Simulation summary

Zr6N (P-31m), -0.5% uniaxial strain along [11-20]; r2SCAN meta-GGA; a 5.684 Å; cell length c 5.188 Å; volumetric mass density 6.443 g/cm^3; mean nearest-neighbour distance 2.256 Å; shortest Zr–neighbor distance in the first coordination shell 2.252 Å; longest Zr–neighbour distance in the first coordination sphere 2.259 Å
vanadium dioxide (Cmcm), under biaxial strain of +2.25% in the (001) plane, other dimensions fixed; r2SCAN meta-GGA; magnetic moment 0.3 Bohr magnetons per atom
C6H8O2 (C2/c), P = 4 GPa; r²SCAN+D3(BJ) (remark: without LO-TO splitting); highest Γ-point phonon frequency 3242 1/cm
Ga3Al2AsNP3 (C2221); r2SCAN meta-GGA; a 5.312 Å; b-axis lattice constant 26.09 Å; cell length c 5.312 Å; volumetric mass density 4.014 g/cm^3; mean nearest-neighbour distance 2.170 Å; shortest As–neighbor distance in the first coordination shell 2.445 Å